wurtzite AlN (P63mc), Si on Al's site next to Zr on Al's site, charge 0, spin 1, about C1 symmetry, nucleus: N with 1 Si at 1.71 Å, 2 Al at 1.86 to 1.92 Å and 1 Zr at 2.18 Å, 2.18 Å from the atom with the most spin by DFT-HSE06 => isotropic ¹⁴N hyperfine coupling a 1.83 MHz, axial ¹⁴N hyperfine coupling b (A∥ = a + 2b) 1.02 MHz, net spin on the atom (in its Voronoi cell) 0.094 electrons, net s spin on the atom (in its PAW sphere) 0.001 electrons, net p spin on the atom (in its PAW sphere) 0.012 electrons